Computed values

Crystal; Space group; Case; Theory; Result
ScCo4Al8; No. 71; -; SOGGA; mean density of states in a window of roughly ±0.4 eV centred on EF 0.713 states/eV per atom
Cu4Co2SiGeO10; No. 8; -; DFT (r2SCAN); maximum atom-resolved spin moment 2.691 μ_B
Cr3Si-type Nb3Rh; -; point defect Ti_Nb, 1-in-24 replacement; N12; mean density of states in a window of roughly ±0.4 eV centred on EF 0.914 states/eV per atom
V3B3C(001) surface; No. 63; thickness t = 7.4 Å; optB88-vdW; work function 4.83 eV